First-principles data

r2SCAN meta-GGA gives orthorhombic CaAl in Cmcm a NN Al–Al separation of 2.70 Å and a first-neighbor distance r(Ca–Al) of 3.22 Å.